{"compound": "NaCl-type indium(II) selenide", "system": "uniaxial [001] strain of +3%", "method": "DFT-HSE06", "volume [Å³/atom]": 25.3}
{"compound": "Sn₂GeSi₂C", "space_group": "Cm", "method": "DFT-HSE06", "volume [Å³/atom]": 20.9}
{"compound": "SrScGa", "space_group": "P4/nmm", "method": "DFT-r2SCAN", "volume [Å³/atom]": 28.7}
{"compound": "Zr₂PbO₂", "space_group": "I4/mmm", "method": "optB88-vdW", "volume [Å³/atom]": 16.5}
{"compound": "RuCu2", "space_group": "Cmcm", "method": "r2SCAN+SOC", "volume [Å³/atom]": 12.4}
{"compound": "KSe8", "space_group": "I4/mmm", "method": "HISS", "volume [Å³/atom]": 35.5}
{"compound": "Hg₂Zn₃S₂Te₃", "space_group": "R3m", "system": "(101̄0) in-plane biaxial strain of -1%", "method": "DFT-r2SCAN", "volume [Å³/atom]": 27.1}
{"compound": "Cs₂PtSTe", "space_group": "Imm2", "method": "DFT-PBEsol", "volume [Å³/atom]": 32.5}